Computed values

With GGA-PBEsol, we obtain for a thin film exposing the (110) face of Sr$_2$AuBi (roughly 8 Å in thickness, outermost Bi sites occupied by As) a mean distance to the nearest neighbour of 3.227 Å, a height between the outermost atoms of 5.341 Å and a distance from a replaced site to the nearest atom of the rest of the film of 3.196 Å. Calculations on NbMnPt14 in P4/mmm with r²SCAN yield a density of states within about 0.4 eV of the Fermi level of 0.946 states/eV per atom, a spin polarisation near the Fermi level of 6.46 % and a largest spin moment on one atom of 4.020 μB. With r2SCAN+SOC, we obtain for the (110) surface of Hf2ZrC3 in I4/mmm (9.3 Å film) (remark: doubtful: it includes the strain energy of another functional's geometry) a surface energy of 1.84 J/m2. With GGA-PBEsol, we obtain for the (11$\bar{2}$0) surface plane of Ni$_2$CuIn$_2$ in P3m1 (d$_{slab}$ = 6.3 Å) a surface energy of 1.25 J/m2. Calculations on the (110) surface of Ti2W in I4/mmm (6.8 Å film) with r²SCAN yield a mean distance to the nearest neighbour of 2.626 Å, a distance between the film's outermost nuclei of 4.436 Å and a shortest distance between two atoms of 2.600 Å. Calculations on a $\mathrm{V_{O}}^{0}$ center (site 3 of 3) in EuMoO$_4$Cl in C2/m (simulation box of 28 atoms) with r²SCAN yield a calculated widest gap near the Fermi level of 0.888 eV and a calculated gap between filled and empty levels of 0.000 eV. Calculations on a $\mathrm{I_{Te}}$ center in Nb$_3$AsTe$_3$ in P6$_3$/m (1 out of 18) with N12 yield a density of states within about 0.4 eV of the Fermi level of 0.487 states/eV per atom. Calculations on Mg$_2$VBr$_6$ in C2/m with PET-OMat-S+D3(BJ) (machine-learned potential) yield a bulk modulus of 23 GPa. Calculations on a $\mathrm{V_{W}}^{0}$ center in A15 W$_3$Si (Si-rich case, periodic cell with 32 atoms) with GGA-PBEsol yield a formation energy of 1.70 eV. Calculations on a $\mathrm{Ga_{Si}}$ center (9-fold site) in NbMoSi in P31m (1 out of 9) with r2SCAN+SOC yield a density of states within about 0.4 eV of the Fermi level of 0.449 states/eV per atom. Calculations on a $\mathrm{Fe_{Ni}}$ center in monoclinic NiWO$_4$ (1 out of 4) with vdW-DF (remark: doubtful: it includes the strain energy of another functional's geometry) yield a substitution energy of -0.83 eV. Calculations on a $\mathrm{Na_{Mg}}$ center in MgAuCuO$_4$ in Imma (1 out of 4) with r²SCAN yield a calculated widest gap near the Fermi level of 0.661 eV and a calculated gap between filled and empty levels of 0.000 eV. Calculations on W$_2$Mo$_2$Ir$_3$Pt in Pmm2 with r2SCAN+rVV10 yield a density of states within about 0.4 eV of the Fermi level of 0.539 states/eV per atom. With r2SCAN+SOC, we obtain for the (100) surface plane of Fe$_5$Ga in Cmmm (d$_{slab}$ = 3.9 Å) a work function of 4.58 eV. With vdW-DF, we obtain for RhCo$_2$Al$_4$ in R$\bar{3}$m a density of states within about 0.2 eV of the Fermi level of 0.606 states/eV per atom. Calculations on a $\mathrm{Cl_{Br}}$ center (5-fold site) in K$_2$NiBr$_5$ in P4/mmm (1 out of 20) with r²SCAN (remark: doubtful) yield a lattice constant a of 7.120 Å and a lattice constant c of 5.033 Å. With GGA-PBEsol, we obtain for the (101) surface plane of LaNi$_4$Zn$_2$ in I4/mmm (d$_{slab}$ = 11.7 Å) a surface energy of 1.66 J/m2. With MACE-MPA-0 (machine-learned potential), we obtain for RbNaPb$_2$As$_2$ in P3m1 a lowest optical phonon at the zone centre (negative if imaginary) of 26.11 cm⁻¹. With PBEsol+DMFT, we obtain for NaLa$_2$FeO$_6$ in R$\bar{3}$ a largest lasting moment of a d shell in the paramagnet of 2.872 μB and a largest instantaneous moment of a d shell of 3.135 μB. With HSE, we obtain for a $\mathrm{Gd_{In}}$ center in zincblende InSb in F$\bar{4}$3m (12.5% Gd substitution) a calculated widest gap near the Fermi level of 0.564 eV, a calculated gap between filled and empty levels of 0.564 eV, a net spin moment of the cell of 7 μB and a largest spin moment on one atom of 6.923 μB. In experiments on undoped InSb (zincblende, F-43m), the band gap is 0.17 eV (300 K). With HSE, we obtain for Ag substituting for Rh in RhP3 in Im-3 (1 in 8) a density of states within about 0.4 eV of the Fermi level of 0.158 states/eV per atom. With r²SCAN, we obtain for a $\mathrm{Si_{As}}$ center in ScPd$_5$As in P4/mmm (1 out of 4) a lattice constant a of 3.992 Å, a lattice constant c of 6.969 Å, a mean distance from the doped site to its 8 nearest neighbours of 2.461 Å and a change in volume per atom of -0.981 %. Calculations on Sc$_8$RuCu$_2$ in C2/m with HSEsol yield a calculated band gap of 0.00 eV. With HSE, we obtain for VB$_3$ in R$\bar{3}$m a density of states within about 0.2 eV of the Fermi level of 0.108 states/eV per atom. Calculations on a $\mathrm{B_{N}}$ center in AgNCO in P2$_1$/m (1 out of 12) with r2SCAN+rVV10 yield a substitution energy of 2.58 eV. Calculations on the (101) surface plane of Ir$_4$Rh$_3$ in I4/mmm (d$_{slab}$ = 8.0 Å) with GGA-PBEsol yield a surface energy of 3.14 J/m2. Calculations on Ru substituting for Sr (4-fold site) in SrHfO3 in Cmcm (1 in 8) with HSE (remark: doubtful: it includes the strain energy of another functional's geometry) yield a substitution energy of 7.14 eV. Calculations on Nb$_2$S$_5$ in C2/c with r²SCAN yield a formation energy of -0.89 eV/atom. Calculations on a $\mathrm{Mn_{Cu}}$ center in orthorhombic SrCuO$_2$ (1 out of 8) with HSE (remark: doubtful: it includes the strain energy of another functional's geometry) yield a substitution energy of -5.14 eV. Calculations on Cr$_3$WB$_4$ in Pc with GGA-PBEsol yield a density of states within about 0.4 eV of the Fermi level of 0.577 states/eV per atom and an energy of mixing from CrB and WB in the I41/amd structure of 19.31 meV/atom. Calculations on a $\mathrm{Ga_{Si}}$ center in Pt$_5$AgSi in P4/mmm (1 out of 4) with rMS-RPBEl yield a density of states within about 0.4 eV of the Fermi level of 0.748 states/eV per atom. With GGA-PBEsol, we obtain for a $\mathrm{Ni_{Cu}}$ center (next to 4 Cr and 8 Pt) in CrPt$_4$Cu$_3$ in C2/m (1 out of 12) a density of states within about 0.4 eV of the Fermi level of 0.805 states/eV per atom, a net spin moment of the cell of 10.2 μB and a largest spin moment on one atom of 2.334 μB.